Calculated properties

crystal  symmetry  system  method  remark  highest-frequency Γ mode without LO–TO splitting [cm^-1]
VP2  C2/m, monoclinic  ε_[001] = +0.8%, uniaxial  PET-MAD-S 1.6 (machine-learned potential)  without LO-TO splitting  421